Computed values

1. ordered Mg₀.₇₅Hg₀.₂₅Se (100) surface (space group P4̄3m, No. 215): r2SCAN+rVV10 adsorption energy of H by the try's functional 0.61 eV